Compound & Space group & Theory & Calculated min. direct gap (G0W0, incl. SOC) [eV] & Calculated difference between the direct and fundamental band gaps (G0W0+SOC) [eV] \\
\hline
Sn(SO3)(SO4) & #143 & G0W0 from r2SCAN (with r2SCAN's spin-orbit coupling added) & 6.47 & 0.03 \\